{"formula": "HfWSi", "sg": "Pnma", "xc": "r2SCAN meta-GGA", "permittivity at 633 nm (ε1)": 5.9, "permittivity at 633 nm (ε2)": 21}
{"formula": "Sc2Mn3Si", "sg": "P63/mmc", "xc": "r2SCAN meta-GGA", "permittivity at 633 nm (ε1)": -0.38, "permittivity at 633 nm (ε2)": 19}
{"formula": "HfZr5", "sg": "Cmmm", "xc": "r2SCAN meta-GGA", "permittivity at 633 nm (ε1)": -5.2, "permittivity at 633 nm (ε2)": 17}
{"formula": "ScFe₆Si₆", "sg": "P6/mmm", "xc": "r2SCAN meta-GGA", "permittivity at 633 nm (ε1)": 3.8, "permittivity at 633 nm (ε2)": 20}
{"formula": "WPd₁₂Al₃", "sg": "P4/mmm", "xc": "r2SCAN meta-GGA", "permittivity at 633 nm (ε1)": -6.8, "permittivity at 633 nm (ε2)": 34}
{"formula": "Pd₃Au₂Sn", "sg": "Cmmm", "xc": "r2SCAN meta-GGA", "permittivity at 633 nm (ε1)": -7.8, "permittivity at 633 nm (ε2)": 15}
{"formula": "Y₂IrGe₂", "sg": "P4/mbm", "xc": "r2SCAN meta-GGA", "permittivity at 633 nm (ε1)": 11, "permittivity at 633 nm (ε2)": 13}
{"formula": "SrIrSb", "sg": "C2/m", "xc": "r²SCAN+rVV10", "permittivity at 633 nm (ε1)": -0.30, "permittivity at 633 nm (ε2)": 16}